DFT results

YGe2 (Cmcm), (111) surface, ending in half a plane of Ge over Ge by r2SCAN meta-GGA -> outward shift δz of outer Ge atoms with respect to mid-slab -0.94 Å
Al2SrTe2Se2 (011) (Cccm, #66), TeSe-terminated, with SrAl2 beneath by r²SCAN+rVV10 -> outward shift δz of outer Se atoms with respect to mid-slab 0.01 Å, outward shift δz of outer Te atoms with respect to mid-slab 0.24 Å
Zr2MnNaF11 (100) (C2/m, #12), terminated by a half-occupied layer of F, with F beneath by r²SCAN+U -> outward shift δz of outer F atoms with respect to mid-slab -0.03 Å
Rh3MgSr3 (100) (Cmcm, #63), Rh3MgSr3-terminated, with Rh3MgSr3 beneath by r2SCAN meta-GGA -> outward shift δz of outer Mg atoms with respect to mid-slab -0.13 Å
FeGe2 (111) (Fm-3m, #225), Ge-terminated, with Fe beneath by r2SCAN meta-GGA -> outward shift δz of outer Ge atoms with respect to mid-slab -0.04 Å
Fe2O9S2 (10-1) (C2/m, #12), O-terminated, with FeO2 beneath by r²SCAN+U -> outward shift δz of outer O atoms with respect to mid-slab -0.35 Å
Co2B (111) (Fddd, #70), Co-terminated, with 2 Co beneath by r2SCAN meta-GGA -> outward shift δz of outer Co atoms with respect to mid-slab -0.23 Å
Fe3Ge4 (31-2) (C2/m, #12), Ge-terminated, with Fe beneath by r2SCAN meta-GGA -> outward shift δz of outer Ge atoms with respect to mid-slab -0.01 Å